First-principles data

## Sr6MnN5 (P63/mcm)
DFT-r2SCAN results
first-order pressure coefficient of the electronic gap: 4.8 meV/GPa
calculated change in band gap per unit volumetric strain: -0.32 eV
calculated volume deformation potential of the minimum direct band gap: -0.38 eV
d(log moment)/d(log volume): 0.50
B: 68.0 GPa

## SnAs3Te6 (P21/m)
r2SCAN+rVV10 results
rigidity modulus: 12.0 GPa
modulus of elasticity in tension: 30.9 GPa
Poisson coefficient: 0.29
density ρ: 6.01 g/cm^3
B: 21.8 GPa
universal anisotropy: 1.7